DFT results

When an In atom (bonded to 6 O at 2.06 to 2.47 Å) in amorphous In-Ga oxide (In:Ga = 2:1) (defect-free, quenched sample 3) is calculated with LAK on r2SCAN geometries (remark: such values missed their lab check, which had only other elements; a learned potential made the glass; the sign means little, as η is near 1), the QCC C_Q for In-115 is 255 MHz.
We ran DFT-r2SCAN on an In atom (bonded to 5 O; 3.84 Å from the defect) at interstitial H (charge -1; as H on metal; nearest metals Zn at 1.7 Å, Zn at 1.9 Å, In at 2.3 Å, Ga at 2.4 Å and Zn at 3.1 Å) in a-InGaZnO (In:Ga:Zn = 5:1:3) (remark: such values missed their lab check, which had only other elements; a learned potential made the glass; usually not the lowest form at this charge) and found that its QCC C_Q for In-115 is 301 MHz and its electric field gradient asymmetry parameter is 0.59.
We ran DFT-r2SCAN on an In atom (bonded to 5 O; 3.39 Å from the defect) at an O vacancy holding one H (charge +1; as H on metal; the missing O was bonded to 2 In and 2 Ga; nearest metals Ga at 1.6 Å, In at 2.2 Å, In at 2.3 Å, Ga at 2.6 Å and Ga at 3.6 Å) in a-InGaO (In:Ga = 1:1) (remark: such values missed their lab check, which had only other elements; a learned potential made the glass) and found that its QCC C_Q for In-115 is 347 MHz and its electric field gradient asymmetry parameter is 0.63.
When an In atom (bonded to 5 O; to 6 O without the defect; 3.24 Å from the defect) at interstitial H (charge -1; as a hydroxyl; nearest metals Zn at 2.6 Å, In at 2.7 Å, In at 3.0 Å, In at 3.1 Å and In at 3.1 Å) in a-InGaZnO (In:Ga:Zn = 2:1:1) is calculated with LAK on r2SCAN geometries (remark: such values missed their lab check, which had only other elements; a learned potential made the glass; metals trap two of the electrons, and in HSE06 such forms are almost never as stable as charge +1; includes a lasting rearrangement of the glass), the QCC C_Q for In-115 is 308 MHz.
When an In atom (bonded to 6 O and 1 H; to 6 O without the defect; 1.98 Å from the defect) at interstitial H (charge -1; as H on metal; nearest metals In at 1.9 Å, In at 2.0 Å, In at 2.9 Å, Zn at 3.1 Å and Zn at 3.4 Å) in a-InZnO (In:Zn = 5:1) is calculated with HSE06 on r2SCAN geometries (remark: such values missed their lab check, which had only other elements; a learned potential made the glass; usually not the lowest form at this charge), the QCC C_Q for In-115 is -175 MHz.
When an In atom (bonded to 5 O; 3.53 Å from the defect) at an O vacancy (charge 0; the missing O was bonded to 1 Ga and 2 Zn; nearest metals Ga at 1.4 Å, Zn at 1.5 Å, Zn at 2.1 Å, Zn at 3.1 Å and In at 3.5 Å) in a-InGaZnO (In:Ga:Zn = 2:1:3) is calculated with HSE06 on r2SCAN geometries (remark: such values missed their lab check, which had only other elements; a learned potential made the glass), the QCC C_Q for In-115 is -306 MHz.
When an In atom (bonded to 6 O; 3.62 Å from the defect) (the lower in coupling of 2 such) at interstitial H (charge -1; as H on metal; nearest metals Ga at 1.7 Å, In at 1.9 Å, In at 2.3 Å, Zn at 3.2 Å and Ga at 3.5 Å) in a-InGaZnO (In:Ga:Zn = 3:1:2) is calculated with HSE06 on r2SCAN geometries (remark: such values missed their lab check, which had only other elements; a learned potential made the glass; usually not the lowest form at this charge), the QCC C_Q for In-115 is -303 MHz.
We ran HSE06 on r2SCAN geometries on an In atom (bonded to 5 O; 3.80 Å from the defect) at interstitial H (charge -1; as H on metal; nearest metals In at 2.1 Å, In at 2.2 Å, In at 2.4 Å, In at 2.5 Å and In at 3.2 Å) in In2O3 (amorphous) (remark: such values missed their lab check, which had only other elements; a learned potential made the glass; usually not the lowest form at this charge; includes a lasting rearrangement of the glass) and found that its QCC C_Q for In-115 is -140 MHz.
When an In atom (bonded to 6 O; 3.60 Å from the defect) at an O vacancy (charge +2; the missing O was bonded to 2 In and 2 Zn; nearest metals In at 2.2 Å, Zn at 2.3 Å, Zn at 2.5 Å, In at 2.7 Å and Zn at 2.9 Å) in a-InZnO (In:Zn = 1:1) is calculated with LAK on r2SCAN geometries (remark: such values missed their lab check, which had only other elements; a learned potential made the glass; includes a lasting rearrangement of the glass), the QCC C_Q for In-115 is -184 MHz.
We ran LAK on r2SCAN geometries on an In atom (bonded to 6 O at 2.08 to 2.35 Å) in a-InGaZnO (In:Ga:Zn = 3:2:1) (defect-free, melt-quenched sample 3) (remark: such values missed their lab check, which had only other elements; a learned potential made the glass) and found that its QCC C_Q for In-115 is -237 MHz.
We ran DFT-r2SCAN on an In atom (with a share of the trapped electrons; neighbours O at 2.13, 2.20, 2.22 and 2.37 Å; nearest metal In at 2.88 Å; 4.44 Å from the defect) at interstitial H (charge -1; as a hydroxyl; nearest metals In at 2.5 Å, Ga at 2.7 Å, In at 2.8 Å, In at 2.8 Å and In at 3.1 Å) in a-InGaO (In:Ga = 3:1) (remark: such values missed their lab check, which had only other elements; a learned potential made the glass; metals trap two of the electrons, and in HSE06 such forms are almost never as stable as charge +1; the sign means little, as η is near 1) and found that its QCC C_Q for In-115 is 211 MHz and its electric field gradient asymmetry parameter is 0.90.
When an In atom (bonded to 6 O; 2.67 Å from the defect) at interstitial H (charge -1; as a hydroxyl; nearest metals In at 2.7 Å, In at 2.8 Å, Zn at 2.9 Å, In at 3.2 Å and In at 3.3 Å) in a-InGaZnO (In:Ga:Zn = 10:1:1) is calculated with HSE06 on r2SCAN geometries (remark: such values missed their lab check, which had only other elements; a learned potential made the glass; it may ionize in a larger cell; metals trap two of the electrons, and in HSE06 such forms are almost never as stable as charge +1), the QCC C_Q for In-115 is 192 MHz.